Calculated properties

MnP, (001) film, about 9 Å thick; DFT-PBE; E_vac − EF: 4.94 eV